Simulation summary

Task: estimate the HSE06 ΔSCF on r2SCAN+rVV10 geometries result for a surface Si atom (bonded to 3 Si, and to O of the adsorbate; 0.8 Å below the adsorbate-free surface's top heavy atom) beside reacted MoO2Cl2 (split into Cl2MoO (on H and Si) and O (on Si)) on hydrogen-passivated Si(111) surface with one H per outermost Si atom (coverage 0.87 per nm²) (remark: its lab check passed, but had no case like this; other products may be lower).
Answer: silicon 2p3/2 ionisation energy referred to the adsorbate-free surface's vacuum level after calibration against a single measured line 104.94 eV and Si 2p3/2 binding energy shift relative to the substrate peak 0.88 eV

Task: estimate the r2SCAN ΔSCF on r2SCAN+rVV10 geometries result for a surface Si atom (bonded to 4 O, and to C of the adsorbate; 1.6 Å below the adsorbate-free surface's top heavy atom) beside intact adsorbed CH2 on SiO2(101) (α-cristobalite, single SiOH: 4.9 nm⁻²) (coverage 0.61 per nm²) (remark: its lab check passed, but had no case like this; at best metastable, as a reacted form is lower).
Answer: silicon 2p3/2 ionisation energy referred to the adsorbate-free surface's vacuum level after calibration against a single measured line 107.63 eV, Si 2p3/2 binding energy shift relative to the substrate peak -1.02 eV, initial-state contribution to the substrate-referenced silicon 2p3/2 binding-energy shift -0.76 eV and ΔBE_final(Si 2p3/2) vs. substrate peak -0.26 eV

Q: What does RPBE ΔSCF on r2SCAN+rVV10 geometries give for a surface Si atom (bonded to 3 Co and 2 Si, and to F of the adsorbate; 0.2 Å below the adsorbate-free surface's top heavy atom) beside reacted SF4 (split into FS (on Co and Si) and 3 × F (on Si)) on Si-terminated bare CoSi2(111) surface (outermost trilayer Si-Co-Si) (coverage 0.91 per nm²) (remark: its lab check passed, but had no case like this; other products may be lower)?
A: The Si 2p3/2 XPS peak position on a Fermi-referenced binding-energy scale calibrated with one measured line is 100.09 eV and the Si 2p3/2 binding energy shift relative to the substrate peak is 0.59 eV.

Task: estimate the PBEsol ΔSCF on r2SCAN+rVV10 geometries result for a surface Si atom (bonded to 4 Ni and Si, and to Cl of the adsorbate; 0.1 Å above the adsorbate-free surface's top heavy atom) beside reacted SiMe2Cl2 (split into C2H6ClSi (on Ni and Si) and Cl (on Si)) on clean (010) face of orthorhombic NiSi (Pnma, shortest axis b) (coverage 0.89 per nm²) (remark: its lab check passed, but had no case like this; the thin slab distorts; the surface is metastable, as it has a lower form; other products may be lower).
Answer: Si 2p3/2 XPS peak position on a Fermi-referenced binding-energy scale calibrated with one measured line 100.03 eV and Si 2p3/2 binding energy shift relative to the substrate peak 0.27 eV